Calculated properties

LaRhNiGa2 intermetallic (I-4m2), in the SrRhNiGa2 lattice by r2SCAN → average nearest-neighbour interatomic distance 2.603 Å, average distance from the La site to its 16 nearest neighbors 3.336 Å